Simulation summary

Q: What does DFT (LDA) give for a sheet of SnPt2S2Te3Se?
A: The alloy formation energy referenced to the corresponding SnPt₂S₂Se₄ and SnPt₂S₂Te₄ sheets is 3.119 meV per atom.

Q: What does LAK give for an isolated sheet of SnPt₂S₂TeSe₃?
A: The alloy formation energy referenced to the corresponding SnPt₂S₂Se₄ and SnPt₂S₂Te₄ sheets is 5.884 meV per atom.

Q: What does DFT-PBEsol give for a sheet of SnPt2S2Te2Se2?
A: The alloy formation energy referenced to the corresponding SnPt₂S₂Se₄ and SnPt₂S₂Te₄ sheets is 3.788 meV per atom.